Task: estimate the GGA-PBEsol result for AgCuSe (silver copper selenide) in Cmcm (under an applied pressure of 5 GPa) (remark: doubtful).
Answer: lattice parameter a 4.085 Å, lattice constant b 7.060 Å, length of lattice vector c 7.105 Å, volumetric mass density 8.116 g/cm³, average nearest-neighbor distance 2.422 Å and distance from copper to the closest atom in its first coordination shell 2.345 Å
As measured, AgCuSe (eucairite) at ambient pressure has a density of 7.7 g/cm³.

Q: What does PET-OMat-S (machine-learned potential) give for OsRu3Sb8 in C2/m (remark: without LO-TO splitting)?
A: The top zone-centre optical mode is 231 1/cm.

Q: What does PET-OMAD-S (machine-learned potential) give for In6Al2N7As in Cm?
A: The lowest q = 0 optical phonon frequency ν_opt (minus sign if imaginary) is 38.03 1/cm.

Q: What does r²SCAN+rVV10 give for MgSnO2 in Imma?
A: The calculated energy gap is 1.9 eV.

Q: What does SevenNet-l3i5 (machine-learned potential) give for FePt5 in P-3m1?
A: The Voigt–Reuss–Hill shear modulus is 68.47 GPa, the E_VRH is 184.9 GPa, the elastic stiffness c11 is 363.1 GPa, the elastic stiffness c12 is 188.3 GPa, the elastic stiffness c13 is 121.5 GPa and the elastic stiffness c33 is 290.1 GPa.

Task: estimate the r²SCAN result for B2CS in R3m.
Answer: conduction-band effective mass 0.36 m_e

Task: estimate the DFT-LDA result for Cu2GaAlSe4 in I-4.
Answer: formation energy from the elements -0.5 eV atom⁻¹

Task: estimate the GGA-PBEsol result for KCaSnNbO6 in F-43m.
Answer: calculated energy gap 3.5 eV